Simulation summary

Ti2Hf2O7 (space group C2/m), constrained to the Lu2Hf2O7 lattice by MGGAC -> calculated energy gap 0.8 eV
GaB3N2As2 (space group P-6m2), constrained to the AlB3N2As2 lattice by HSE -> calculated energy gap 0.0 eV
Cd2Hg3Se5 (space group R3m) by HSE -> calculated energy gap 0.3 eV
MgCd2HgS4 (space group I-42m) by MN15 -> calculated energy gap 3.5 eV